Crystal, Symmetry, Functional, Result
Pt9ZnAl17, "I-4m2, tetragonal", DFT (r2SCAN), V/N 17 Å^3/atom
GdLuGaAlO6, "I41/a, tetragonal", hybrid DFT (HSE06), total (electronic + ionic) dielectric constant 14